First-principles data

## Sc4Ag3 (I4/mmm)
DFT-r2SCAN results
net moment: 0.41 μB/atom

## ZnNiAs2O7 (P21/c)
r²SCAN+U results
net moment: 0.00 μB/atom

## rhombohedral FeF3 (#167)
r²SCAN+U results
net moment: 0.00 μB/atom

## AgNiF3 (#148)
r²SCAN+U results
net moment: 0.40 μB/atom

## Ba2LuTcO6 (#225)
DFT-r2SCAN results
net moment: 0.20 μB/atom

## RbSrPuBr6 (P-31c)
r²SCAN+rVV10 results
net moment: 0.56 μB/atom

## Ti5Zn4Al (#123)
DFT-r2SCAN results
net moment: 0.28 μB/atom

## RbTl2TiBr6 (#2)
r²SCAN+U+rVV10 results
net moment: 0.10 μB/atom

## Na2FeS2 (#72)
DFT-r2SCAN results
net moment: 0.00 μB/atom

## Na3Cr3VO8 (C2)
r²SCAN+U results
net moment: 0.00 μB/atom

## Ca2AgMnCl8 (#10)
r²SCAN+U+rVV10 results
net moment: 0.33 μB/atom

## TaV3Se8 (R-3m)
r²SCAN+rVV10 results
net moment: 0.34 μB/atom

## CaCe2Se2F4 (#139)
DFT-r2SCAN results
net moment: 0.00 μB/atom

## Cu3PtO6 (#1)
r²SCAN+U results
net moment: 0.00 μB/atom

## EuNpO4(OH)·H2O (#2)
DFT-r2SCAN results
net moment: 0.55 μB/atom

## YRuZn (#74)
DFT-r2SCAN results
net moment: 0.16 μB/atom

## La8Ir4Pt (C2/m)
DFT-r2SCAN results
net moment: 0.03 μB/atom

## TlMoF6 (#12)
r²SCAN+U results
net moment: 0.12 μB/atom

## Li4ScCrO6 (#5)
r²SCAN+U results
net moment: 0.08 μB/atom

## KRu(SO4)2 (#12)
DFT-r2SCAN results
net moment: 0.00 μB/atom

## Na3Tl3CoBr8 (#166)
r²SCAN+U+rVV10 results
net moment: 0.00 μB/atom

## CoPd5 (R32)
DFT-r2SCAN results
net moment: 0.63 μB/atom

## NaCoAsO4 (#148)
r²SCAN+U results
net moment: 0.43 μB/atom

## Co3Ni (#123)
DFT-r2SCAN results
net moment: 1.57 μB/atom